Simulation summary

At the VASP (PBEsol, Makov-Payne) level, HfO2:Ti,Sr with a 3-fold VO beside both dopants (Δμ(O) = −1 eV) (remark: Fermi level 2 eV below the conduction edge) shows a formation energy (E_form) of 1.92 eV.
According to HSE06 hybrid DFT, fourfold vacancy in ZrO2 at Δμ(O) = −2 eV (remark: Fermi level 2 eV below the conduction edge) has a formation energy (E_form) of 3.97 eV.